Simulation summary

HSE06 run on interstitial O near the a-HfO2/a-InGaZn4O7 interface, 0.5 Å into the amorphous InGaZn4O7 from interface 1, bonded to 1 Ga + 1 In + 2 Zn at charge 0, bonded to 1 Ga + 1 In + 2 Zn at charge -2 (remark: one site in one model; the defect moves or rebonds away from this site; this method missed its lab check) finished: isotropic O-17 hyperfine coupling constant of the atom with the largest spin density, charge state -1 = -65.7 MHz